[ωB97M-V//r²SCAN+rVV10] Cu(acac)2 adsorbed on α-cristobalite SiO2(101) with 4.9 single silanols per nm², associative (non-dissociative) adsorption at 0.61 nm⁻² (remark: the same calculation in r2SCAN+rVV10 missed its lab check): adsorption energy (negative if bound) = -1.63 eV